HSE06 predicts that the V_{Cu}⁰ defect (site 2 of 2) in TaRhCu2 in I-4m2, No. 119 (36-atom supercell, elemental reference states) (remark: doubtful: it includes the strain energy of another functional's geometry) has a formation energy of 1.39 eV.
PBEsol gives a neutral Fe vacancy in Fe3Sn7 in Im-3m (40-atom cell, Sn-rich) a formation energy of 0.20 eV.